Relaxed structures from a DFT study of the reaction Sb2(g) → Sb2* (adsorption of a growth species) on clean GaAs(001)-β2(2×4)

They can include metastable forms and reference structures, such as a clean host or a free molecule. Learned potentials proposed many of the starting structures, and made any amorphous part.

A slab (As56Ga44H24Sb2), relaxed in r2SCAN+rVV10 with the first 56 atoms held:
126
Lattice="15.9741 0 0 0 15.9741 0 0 0 25" pbc="T T F"
H 0.833 0 6
H 3.16 0 6
H 7.154 0 6
H 8.82 0 6
H 11.147 0 6
H 15.141 0 6
H 3.16 3.994 6
H 4.827 3.994 6
H 7.154 3.994 6
H 11.147 3.994 6
H 12.814 3.994 6
H 15.141 3.994 6
H 0.833 7.987 6
H 3.16 7.987 6
H 7.154 7.987 6
H 8.82 7.987 6
H 11.147 7.987 6
H 15.141 7.987 6
H 3.16 11.981 6
H 4.827 11.981 6
H 7.154 11.981 6
H 11.147 11.981 6
H 12.814 11.981 6
H 15.141 11.981 6
As 1.997 0 6.994
As 5.99 0 6.994
As 9.984 0 6.994
As 13.977 0 6.994
As 1.997 3.994 6.994
As 5.99 3.994 6.994
As 9.984 3.994 6.994
As 13.977 3.994 6.994
As 1.997 7.987 6.994
As 5.99 7.987 6.994
As 9.984 7.987 6.994
As 13.977 7.987 6.994
As 1.997 11.981 6.994
As 5.99 11.981 6.994
As 9.984 11.981 6.994
As 13.977 11.981 6.994
Ga 1.997 1.997 8.406
Ga 5.99 1.997 8.406
Ga 9.984 1.997 8.406
Ga 13.977 1.997 8.406
Ga 1.997 5.99 8.406
Ga 5.99 5.99 8.406
Ga 9.984 5.99 8.406
Ga 13.977 5.99 8.406
Ga 1.997 9.984 8.406
Ga 5.99 9.984 8.406
Ga 9.984 9.984 8.406
Ga 13.977 9.984 8.406
Ga 1.997 13.977 8.406
Ga 5.99 13.977 8.406
Ga 9.984 13.977 8.406
Ga 13.977 13.977 8.406
As 11.98 9.979 9.746
As 4.014 2 9.809
As 11.975 1.967 9.761
As 0.048 2.066 9.756
As 8.014 2.105 9.837
As 7.99 5.898 9.799
As 4.012 5.973 9.809
As 4.011 10.001 9.808
As 0.044 10.057 9.76
As 7.99 10.08 9.797
As 8.013 13.873 9.839
As 4.014 13.973 9.811
As 15.953 5.943 9.893
As 12.055 5.974 9.888
As 15.955 13.936 9.897
As 12.051 13.98 9.903
Ga 8.021 7.989 11.021
Ga 8.075 0.002 11.072
Ga 4.049 7.987 11.143
Ga 15.738 8.08 11.15
Ga 4.087 0 11.169
Ga 12.334 0.075 11.224
Ga 15.784 0.099 11.164
Ga 12.278 8.063 11.181
Ga 12.183 3.88 11.292
Ga 15.907 3.91 11.34
Ga 4.102 3.984 11.282
Ga 12.182 11.892 11.289
Ga 15.898 11.904 11.345
Ga 4.097 11.988 11.284
Ga 8.12 4.044 11.413
Ga 8.115 11.932 11.413
As 10.087 8 12.237
As 10.165 0.01 12.427
As 1.91 7.997 12.423
As 1.955 0.01 12.456
As 6.102 0 12.47
As 6.049 7.986 12.475
As 2.082 3.969 12.749
As 14.08 0.729 12.816
As 14.043 3.267 12.812
As 6.061 3.975 12.85
As 10.159 4.063 12.846
As 14.024 8.709 12.798
As 14.028 11.247 12.816
As 10.154 11.904 12.846
As 2.076 11.995 12.752
As 6.057 11.994 12.851
Ga 2.688 1.843 13.832
Ga 9.537 1.882 13.819
Ga 2.559 6.131 13.788
Ga 2.566 9.845 13.809
Ga 2.679 14.134 13.814
Ga 9.543 14.098 13.801
Ga 10.177 6.343 14.006
Ga 10.163 9.645 14.02
Ga 6.093 1.778 14.124
Ga 5.811 6.155 14.071
Ga 5.807 9.812 14.075
Ga 6.093 14.191 14.121
As 8.005 6.748 15.155
As 7.997 9.217 15.166
As 4.141 1.247 15.626
As 8.064 1.251 15.603
As 3.964 6.727 15.629
As 3.969 9.234 15.643
As 4.135 14.714 15.614
As 8.069 14.713 15.592
Sb 11.506 8.001 15.771
Sb 8.996 7.976 17.283

A slab (As56Ga44H24Sb2), relaxed in r2SCAN+rVV10 with the first 56 atoms held:
126
Lattice="15.9741 0 0 0 15.9741 0 0 0 25" pbc="T T F"
H 0.833 0 6
H 3.16 0 6
H 7.154 0 6
H 8.82 0 6
H 11.147 0 6
H 15.141 0 6
H 3.16 3.994 6
H 4.827 3.994 6
H 7.154 3.994 6
H 11.147 3.994 6
H 12.814 3.994 6
H 15.141 3.994 6
H 0.833 7.987 6
H 3.16 7.987 6
H 7.154 7.987 6
H 8.82 7.987 6
H 11.147 7.987 6
H 15.141 7.987 6
H 3.16 11.981 6
H 4.827 11.981 6
H 7.154 11.981 6
H 11.147 11.981 6
H 12.814 11.981 6
H 15.141 11.981 6
As 1.997 0 6.994
As 5.99 0 6.994
As 9.984 0 6.994
As 13.977 0 6.994
As 1.997 3.994 6.994
As 5.99 3.994 6.994
As 9.984 3.994 6.994
As 13.977 3.994 6.994
As 1.997 7.987 6.994
As 5.99 7.987 6.994
As 9.984 7.987 6.994
As 13.977 7.987 6.994
As 1.997 11.981 6.994
As 5.99 11.981 6.994
As 9.984 11.981 6.994
As 13.977 11.981 6.994
Ga 1.997 1.997 8.406
Ga 5.99 1.997 8.406
Ga 9.984 1.997 8.406
Ga 13.977 1.997 8.406
Ga 1.997 5.99 8.406
Ga 5.99 5.99 8.406
Ga 9.984 5.99 8.406
Ga 13.977 5.99 8.406
Ga 1.997 9.984 8.406
Ga 5.99 9.984 8.406
Ga 9.984 9.984 8.406
Ga 13.977 9.984 8.406
Ga 1.997 13.977 8.406
Ga 5.99 13.977 8.406
Ga 9.984 13.977 8.406
Ga 13.977 13.977 8.406
As 4.012 2.006 9.808
As 11.974 1.959 9.755
As 0.046 2.077 9.759
As 8 2.081 9.808
As 8.002 5.908 9.806
As 4.015 5.977 9.811
As 4.016 9.995 9.811
As 8.006 10.036 9.821
As 11.977 9.962 9.753
As 0.046 10.067 9.757
As 8.004 13.891 9.809
As 4.014 13.97 9.81
As 12.048 5.994 9.908
As 15.955 5.953 9.897
As 15.955 13.943 9.898
As 12.048 13.98 9.904
Ga 8.057 0 11.072
Ga 8.094 7.955 11.114
Ga 4.076 0.001 11.16
Ga 12.33 0.074 11.23
Ga 15.78 0.109 11.163
Ga 4.087 7.985 11.156
Ga 12.323 8.082 11.226
Ga 15.779 8.095 11.154
Ga 12.167 3.876 11.276
Ga 15.902 3.921 11.349
Ga 4.088 3.989 11.286
Ga 12.206 11.88 11.268
Ga 15.914 11.913 11.346
Ga 4.098 11.984 11.285
Ga 8.053 11.966 11.345
Ga 8.058 4.003 11.352
As 10.149 -0.001 12.421
As 1.948 8.009 12.434
As 10.186 7.971 12.437
As 1.948 0.016 12.453
As 6.087 0 12.468
As 6.091 7.978 12.488
As 10.075 3.988 12.736
As 14.073 0.738 12.819
As 14.02 3.277 12.81
As 2.075 3.984 12.76
As 6.051 3.975 12.842
As 14.079 8.723 12.813
As 14.037 11.261 12.815
As 2.086 11.987 12.757
As 6.058 11.985 12.841
As 10.089 11.98 12.772
Ga 2.679 1.851 13.828
Ga 9.496 1.864 13.798
Ga 2.596 6.143 13.802
Ga 2.656 9.849 13.814
Ga 9.505 9.833 13.798
Ga 2.67 14.134 13.804
Ga 9.468 14.124 13.8
Ga 10.056 6.124 14.034
Ga 6.08 1.784 14.115
Ga 5.881 6.15 14.087
Ga 6.038 9.793 14.101
Ga 6.078 14.183 14.106
As 8.005 6.808 15.242
As 4.133 1.246 15.618
As 8.046 1.262 15.603
As 4.017 6.737 15.624
As 4.094 9.246 15.616
As 8.008 9.275 15.591
As 4.124 14.712 15.604
As 8.032 14.724 15.609
Sb 11.534 5.773 16.198
Sb 9.227 6.085 17.485
